super-Cmcm InSb, tellurium-for-indium substitution (site 2 of 2), substitution level 1/12 | DFT (PBEsol) (remark: doubtful: the cells may differ in a second way, such as a distortion that only some of them made, so their differences needn't come from the stated change) | average of the 8 shortest interatomic distances from the doping site 3.330 Å
TlGeI₃ (Pnma, #62), magnesium-for-thallium substitution, substitution level 1/8 | r2SCAN meta-GGA (remark: doubtful: the result may have an error that comes from the set-up or the analysis) | average of the 8 shortest interatomic distances from the doping site 3.331 Å
Mg2Si (Fm-3m), Cl substituting for Si, 1 in 16 | r2SCAN meta-GGA (remark: doubtful: a label or description may not fit the structure that was computed) | average of the 8 shortest interatomic distances from the doping site 3.056 Å